With r²SCAN+rVV10, we obtain for Pb replacing Sc (Pb_Sc) (site 2 of 2) in Y2Sc2GaN5 (R3m, rhombohedral) (sublattice concentration 1/6) (remark: doubtful: it includes the strain energy of another functional's geometry) a substitutional energy of 7.13 eV.
Calculations on the (110) surface of ScZrRuCo (P4mm) (6.7 Å film) with PBEsol+DMFT yield a calculated energy band gap of 0.00 eV.
Calculations on Cd2GeAs4 (Pnma) with BEEF-vdW (remark: doubtful: it includes the strain energy of another functional's geometry) yield a ΔH_f of -0.06 eV/atom.
With DFT-PBEsol, we obtain for a neutral Se antisite on the vanadium site (Se_V) (site 2 of 3) in V5Se8 (C2/m, monoclinic) (supercell of 26 atoms) (remark: doubtful) an average DOS within approximately ±0.4 eV of the Fermi level of 0.671 states/eV per atom, a spin polarisation of the electronic states near the Fermi level of 14.03 %, a net spin magnetic moment per cell of 2.242 μ_B and a max. atomic spin moment m_s of 1.378 μ_B.
With DFT-r2SCAN, we obtain for SrPtIn4 (Cmcm, orthorhombic) a cell parameter a of 4.586 Å, a b lattice parameter of 17.12 Å, a unit cell dimension c of 7.527 Å, a volumetric mass density of 8.338 g/cm^3, a mean NN distance of 2.890 Å and a minimum nearest-neighbour distance of 2.680 Å.
Calculations on a (110)-oriented Pd3Te surface (I-4, tetragonal) (slab thickness = 14.4 Å) with DFT-HSE06 yield a WF of 4.65 eV.
With r²SCAN+D3(BJ), we obtain for a neutral H interstitial in V5Ga3 (I-4m2) (32-atom cell, V-rich) (remark: doubtful: the cell's symmetry or starting geometry may have kept it from a lower structure) a formation enthalpy of 0.36 eV.
With optB86b-vdW, we obtain for Zn substituting for Al (next to 6 Al and 8 Ni) in PtNi2CuAl4 (P4mm) (1 in 16) an average DOS within approximately ±0.4 eV of the Fermi level of 0.359 states/eV per atom.
With r²SCAN+rVV10, we obtain for a (001)-oriented Y2NiF8 surface (C2/m, monoclinic) (slab thickness = 8.6 Å) an electron affinity of 2.54 eV.
With DFT-r2SCAN, we obtain for a (100)-oriented ScNbSi surface (I4/mmm, tetragonal) (slab thickness = 5.7 Å) an average DOS within approximately ±0.2 eV of the Fermi level of 0.816 states/eV per atom.
With DFT (LDA), we obtain for a neutral Pd monovacancy (V_Pd) in L12 YPd3 (32-atom supercell, Pd-rich conditions) (remark: doubtful: it includes the strain energy of another functional's geometry) a formation enthalpy of 1.98 eV.
Calculations on a neutral Co antisite on the Nb site (Co_Nb) in Nb2Cr3Co (R-3m, rhombohedral) (24-atom supercell, elemental reference states) with PET-OMat-S (machine-learned potential) yield a formation enthalpy of 0.90 eV.
With DFT (LDA), we obtain for a (110)-oriented YAlSi surface (I41md, tetragonal) (slab thickness = 7.2 Å) a surface energy γ of 1.36 J m⁻².
With r²SCAN+rVV10, we obtain for La3Ag2Al7 (R-3m, rhombohedral) an average DOS within approximately ±0.4 eV of the Fermi level of 0.376 states/eV per atom.
With DFT-HSE06, we obtain for a neutral Te interstitial (Te_i) in Cd6ZnSe3Te4 (P1, triclinic) (28-atom supercell, elemental reference states) (remark: doubtful: it includes the strain energy of another functional's geometry) a formation enthalpy of 1.95 eV.
Calculations on a (11-20)-oriented LaScO3 surface (P-6m2, hexagonal) (slab thickness = 11.9 Å) with MACE-MPA-0 (machine-learned potential) yield a surface energy γ of 1.72 J m⁻².